Computed values

| Compound | Symmetry | Case | Theory | Remark | Result |
|---|---|---|---|---|---|
| ordered TiSe0.5S0.5 | Imm2, No. 44 | -0.75% (100) biaxial strain | DFT (LDA) | doubtful | density of states within about 0.2 eV of the Fermi level 0.192 states/eV per atom |
| Ti6NbN7 | R-3m | - | DFT-PBE | without LO-TO splitting | highest zone-center phonon frequency 582 cm⁻¹ |